Calculated properties

## amorphous phosphosilicate with a 1:8 phosphorus-to-silicon atom ratio (represented by Si32P4O74), reaction P-O + NH3 → P-NH2 + H-O of one molecule with one P-O bond, reactant complex at one typical site, bond length 1.56 Å, attacked P bound to 4 O, leaving O bound to 1 P and 1 Si with a bond angle of 143°
r2SCAN+rVV10 results
remark: the glass is a bond-switching model; other bonds change too
net charge on the attacked P by Bader partitioning: 3.77 e
Bader charge on the leaving O atom: -1.60 e
atoms-in-molecules (AIM) net charge of the molecule's nitrogen: -1.32 e
Bader charge on the transferred H atom: 0.46 e

## BPSG with an atomic ratio B:P:Si = 3:2:14 (modeled as Si28B6P4O75), reaction P=O + HF → P(F)-OH of one molecule with one P=O bond, at one 1.45 Å bond picked for a low transition state, with the attacked P bonded to 4 O, and the double bond's O to 1 P, before the molecule comes
r2SCAN+rVV10 results
remark: the glass is a bond-switching model
net charge on the attacked P by Bader partitioning: 3.75 e
Bader net atomic charge q(O) of the double-bond oxygen: -1.46 e